glassy InGaZnO4, O vacancy holding one H (charge -1; with two electrons trapped on metals) by DFT (r2SCAN) (remark: not checked against measurements; a learned potential made the glass; without the cell's charged background, about 0.2 eV higher per unit of positive charge; with the core hole its sign may differ; some sites may ionize in a larger cell; some sites aren't minima in HSE06; some sites include a lasting rearrangement of the glass; most sites are probably less stable than at charge +1) => initial-state O 1s core-electron binding energy shift (ΔCEBE) from the same atoms in the defect-free host, averaged over O within 4 Å of the defect, mean of 47 sites sampled -0.04 eV, defect-induced change in the average initial-state 1s binding energy of the same oxygen atoms within 4 Å of the defect (minimum across 47 sites) -0.29 eV, initial-state O 1s core-level shift (CLS) in binding energy, averaged over O within a 4 Å radius of the defect versus the same atoms in the pristine host, highest among 47 defect sites 0.15 eV